crystal & space group & case & functional & result \\
\hline
ordered GeSe0.5S1.5 & Cm & valence-band holes & r2SCAN with spin–orbit coupling & max. power factor/τ (T = 300 K) 13 ×10¹⁰ W/(m K² s); max. power factor/τ (T = 600 K) 25 ×10¹⁰ W/(m K² s); max. power factor/τ (T = 900 K) 29 ×10¹⁰ W/(m K² s) \\
YbGa2 & P63/mmc & - & r2SCAN meta-GGA & Ga–Ga nearest-neighbor distance 2.61 Å; Yb–Ga nearest-neighbor distance 2.96 Å \\
W2ZnO6 & Cc & - & r2SCAN+U & calculated band gap Eg 0.73 eV \\
InCuTeS & R3m & conduction-band electrons & HSE06 with spin–orbit coupling & thermopower at 600 K for a doping level of 1e+18 cm⁻³ -30 uV/K; thermopower at 600 K for a doping level of 1e+19 cm⁻³ -31 uV/K; thermopower at 600 K for a doping level of 1e+20 cm⁻³ -32 uV/K; thermopower at 600 K for a doping level of 1e+21 cm⁻³ -35 uV/K \\